Calculated properties

Calculations on Cu in Fm-3m, No. 225 (in shear on (001) along [110], other stresses relaxed) with r2SCAN (remark: past the first instability in r2SCAN) yield an E_strain at shear strain γ = 14% of 54.2 meV per atom.
Calculations on an ordered alloy with C substituting for 1 of 8 N atoms in AlN in P63mc, No. 186 (wurtzite structure, neutral Al8N7C cell of symmetry Cm, in tension along [0001], other stresses relaxed) with r2SCAN (remark: the structure may change to another form before the highest stress; the cell distorts with no load, and only one orientation of that was followed) yield a deformation energy ΔE at 5.9% strain in tension of 26.7 meV per atom, a deformation energy ΔE at 8.4% strain in tension of 58.7 meV per atom, a deformation energy ΔE at 10.9% strain in tension of 103.4 meV per atom, a deformation energy ΔE at 13.4% strain in tension of 158.5 meV per atom and a deformation energy ΔE at 15.9% strain in tension of 220.6 meV per atom.